{"formula": "Zr3S5Te", "sg": "#156", "case": "under 1.5 GPa pressure", "xc": "rVV10", "density of states N(E) averaged over approximately EF ± 0.2 eV [states/eV per atom]": 0.241}
{"formula": "CoGe2N2S2", "sg": "#12", "case": "under 2 GPa pressure", "xc": "HSE06", "density of states N(E) averaged over approximately EF ± 0.2 eV [states/eV per atom]": 0.267}
{"formula": "tetragonal Pt2Si", "case": "[110]–[001] shear strain: +5.4%", "xc": "LDA", "density of states N(E) averaged over approximately EF ± 0.2 eV [states/eV per atom]": 0.245, "average Fermi velocity [10⁵ m/s]": 10.46, "E(ε) − E(0) [meV/atom]": 8.933, "σ_shear [GPa]": 3.565}
{"formula": "AgCuAl4", "sg": "P3m1", "xc": "r2SCAN", "remark": "doubtful", "density of states N(E) averaged over approximately EF ± 0.2 eV [states/eV per atom]": 0.333}